[HSE06] (100)-oriented tetragonal BaAuZn₂Si surface in I4mm, 6.6 Å film (remark: doubtful: it includes the strain energy of another functional's geometry): surface energy γ = 0.80 J m-2
[LDA] monoclinic Rh₂Ni₅Al₇ in P2/m, point defect V_Al× (site 1 of 4), 28-atom cell, from the pure elements (remark: doubtful: it includes the strain energy of another functional's geometry): defect formation energy = 3.00 eV